DFT results

Compound, Symmetry, Functional, Elastic shear modulus [GPa], Modulus of elasticity [GPa], experiment
Sc6Nb3C8, #162, DFT (LDA), 136, 331, -
Mn5Ti(PO4)6, #1, r2SCAN+U, 55, 144, -
Ti2Ge, #194, DFT (r2SCAN), 83, 208, -
FeNiPt2, #123, DFT (r2SCAN), 104, 272, -
LaNi4, #166, DFT-PBEsol, 47, 125, -
BaLaZn3, #63, r2SCAN+rVV10, 10, 26, -
Lu2ZnSe4, #164, r2SCAN+rVV10, 30, 79, -
La2AsP, #166, r2SCAN+rVV10, 47, 116, -
Ti7SnO16, #11, DFT (r2SCAN), 59, 160, -
27H-SiC, -, DFT (r2SCAN), 200, 462, "SiC (phase not stated): shear modulus 179 GPa (ceramic, 293 K, sintered), Young's modulus 420 GPa (297 K, CVD)"
Re3MnIr4, #25, DFT (r2SCAN), 202, 507, -
PdAg2, #12, DFT (r2SCAN), 40, 108, -